DFT results

At the r2SCAN+rVV10 level, Ge-doped antipolar orthorhombic Pbca ZrO2 with 6.25% of the cation sites occupied by Ge (epitaxially strained to the (111) plane of the polar phase at 0% biaxial strain, in its own lowest-energy orientation, single Zr30Ge2O64 SQS) (remark: not checked against measurements) shows a shortest edge length of the pseudo-cubic unit cell of 5.032 Å, an intermediate-length cell edge in the pseudocubic setting of 5.084 Å and a pseudocubic long-axis length of 5.248 Å.

At the DFT-PBEsol level, Sn-doped antipolar orthorhombic Pbca HfO2 with 18.8% of the cation sites occupied by Sn (relaxed lattice parameters and positions (zero stress), one Hf26Sn6O64 SQS, no configurational averaging) (remark: not checked against measurements) shows a shortest edge length of the pseudo-cubic unit cell of 4.996 Å, an intermediate-length cell edge in the pseudocubic setting of 5.051 Å and a pseudocubic long-axis length of 5.215 Å.

According to DFT-PBEsol, (Sc, Ta) co-doped monoclinic Hf0.5Zr0.5O2 (P21/c) with 12.5% Sc and 12.5% Ta on the cation sites (relaxed lattice parameters and positions (zero stress), one Hf12Zr12Sc4Ta4O64 SQS, no configurational averaging) (remark: not checked against measurements) has a shortest edge length of the pseudo-cubic unit cell of 5.084 Å, an intermediate-length cell edge in the pseudocubic setting of 5.168 Å and a pseudocubic long-axis length of 5.256 Å.

At the DFT (LDA) level, ZrO2:Y,Si (P21/c monoclinic), Y on 6.25% and Si on 3.12% of cation sites, compensating vacancies on 1.56% of O sites (relaxed lattice parameters and positions (zero stress), one Zr29Y2SiO63 SQS, no configurational averaging) (remark: not checked against measurements) shows a shortest edge length of the pseudo-cubic unit cell of 5.107 Å, an intermediate-length cell edge in the pseudocubic setting of 5.168 Å and a pseudocubic long-axis length of 5.278 Å.

At the DFT-HSE06 level, tetragonal (P42/nmc) ZrO2 with In on 12.5% of the cation sites and Nb on 12.5% of the cation sites (stress-free, one quasi-random Zr24In4Nb4O64 cell) (remark: not checked against measurements; the tetragonal cell is distorted, and is tetragonal only on average) shows a shortest edge length of the pseudo-cubic unit cell of 5.071 Å, an intermediate-length cell edge in the pseudocubic setting of 5.085 Å and a pseudocubic long-axis length of 5.300 Å.

According to r2SCAN+rVV10, ZrO2 + 6.25 at.% Y (cation basis), orthorhombic Pbca, antipolar, with 1.56% of O sites empty to balance the dopant charge (epitaxially strained to the (001) plane of the polar phase at 0% biaxial strain, in its own lowest-energy orientation, single Zr30Y2O63 SQS) (remark: not checked against measurements) has a shortest edge length of the pseudo-cubic unit cell of 5.057 Å, an intermediate-length cell edge in the pseudocubic setting of 5.076 Å and a pseudocubic long-axis length of 5.281 Å.

According to DFT-PBEsol, HfO2:Gd,Ce (P21/c monoclinic), Gd on 6.25% and Ce on 3.12% of cation sites, compensating vacancies on 1.56% of O sites (relaxed lattice parameters and positions (zero stress), one Hf29Gd2CeO63 SQS, no configurational averaging) (remark: not checked against measurements) has a shortest edge length of the pseudo-cubic unit cell of 5.130 Å, an intermediate-length cell edge in the pseudocubic setting of 5.203 Å and a pseudocubic long-axis length of 5.290 Å.

At the DFT (LDA) level, t-ZrO2:Dy (P42/nmc) with 12.5% Dy on the cation sublattice and 3.12% charge-compensating V_O on the O sublattice (relaxed lattice parameters and positions (zero stress), one Zr28Dy4O62 SQS, no configurational averaging) (remark: not checked against measurements) shows a shortest edge length of the pseudo-cubic unit cell of 5.070 Å, an intermediate-length cell edge in the pseudocubic setting of 5.074 Å and a pseudocubic long-axis length of 5.091 Å.

According to r2SCAN+rVV10, t-ZrO2:Er (P42/nmc) with 6.25% Er on the cation sublattice and 1.56% charge-compensating V_O on the O sublattice (relaxed lattice parameters and positions (zero stress), one Zr30Er2O63 SQS, no configurational averaging) (remark: not checked against measurements) has a shortest edge length of the pseudo-cubic unit cell of 5.096 Å, an intermediate-length cell edge in the pseudocubic setting of 5.101 Å and a pseudocubic long-axis length of 5.180 Å.

According to r2SCAN+rVV10, Hf0.5Zr0.5O2:La,Ti (P21/c monoclinic), La on 12.5% and Ti on 6.25% of cation sites, compensating vacancies on 3.12% of O sites (relaxed lattice parameters and positions (zero stress), one Hf13Zr13La4Ti2O62 SQS, no configurational averaging) (remark: not checked against measurements) has a shortest edge length of the pseudo-cubic unit cell of 5.164 Å, an intermediate-length cell edge in the pseudocubic setting of 5.213 Å and a pseudocubic long-axis length of 5.341 Å.

According to DFT-PBEsol, (Gd, Nb) co-doped monoclinic HfO2 (P21/c) with 12.5% Gd and 12.5% Nb on the cation sites (relaxed lattice parameters and positions (zero stress), one Hf24Gd4Nb4O64 SQS, no configurational averaging) (remark: not checked against measurements) has a shortest edge length of the pseudo-cubic unit cell of 5.123 Å, an intermediate-length cell edge in the pseudocubic setting of 5.213 Å and a pseudocubic long-axis length of 5.290 Å.

According to DFT-HSE06, monoclinic ZrO2 of space group P21/c doped with Gd at a 3.12% cation-site fraction and F at a 1.56% anion-site fraction (relaxed lattice parameters and positions (zero stress), one Zr31GdO63F SQS, no configurational averaging) (remark: not checked against measurements) has a shortest edge length of the pseudo-cubic unit cell of 5.166 Å, an intermediate-length cell edge in the pseudocubic setting of 5.206 Å and a pseudocubic long-axis length of 5.336 Å.

According to DFT (LDA), polar orthorhombic (Pca21) Hf0.5Zr0.5O2 with Ga on 6.25% of the cation sites and compensating vacancies on 1.56% of the O sites (clamped to the polar phase's (001) plane at +1% biaxial strain, in its own lowest orientation, one quasi-random Hf15Zr15Ga2O63 cell) (remark: not checked against measurements) has a shortest edge length of the pseudo-cubic unit cell of 4.958 Å, an intermediate-length cell edge in the pseudocubic setting of 5.035 Å and a pseudocubic long-axis length of 5.237 Å.

At the DFT-r2SCAN level, antipolar HfO2 (orthorhombic, Pbca, No. 61) with an overall Ce cation-site occupancy of 12.5% and dopants filling consecutive cation planes in sequence parallel to the polar phase's ac plane (Hf28Ce4O64 supercell, cell shape and volume relaxed to zero stress) shows a shortest edge length of the pseudo-cubic unit cell of 5.073 Å, an intermediate-length cell edge in the pseudocubic setting of 5.118 Å and a pseudocubic long-axis length of 5.264 Å.

At the DFT-PBEsol level, Al/F co-doped o-HfO2 (nonpolar Pbcn, Al on 12.5% of cation sites, F on 6.25% of anion sites) (relaxed lattice parameters and positions (zero stress), one Hf28Al4O60F4 SQS, no configurational averaging) (remark: not checked against measurements) shows a shortest edge length of the pseudo-cubic unit cell of 4.865 Å, an intermediate-length cell edge in the pseudocubic setting of 5.147 Å and a pseudocubic long-axis length of 5.625 Å.

According to DFT (LDA), P42/nmc-phase HfO2 with 6.25% La cation substitution, charge-compensated by vacancies on 1.56% of O sites, plus uncompensated vacancies on another 3.12% of O sites (relaxed lattice parameters and positions (zero stress), one Hf30La2O61 SQS, no configurational averaging) (remark: not checked against measurements; the tetragonal cell is distorted, and is tetragonal only on average) has a shortest edge length of the pseudo-cubic unit cell of 5.056 Å, an intermediate-length cell edge in the pseudocubic setting of 5.059 Å and a pseudocubic long-axis length of 5.088 Å.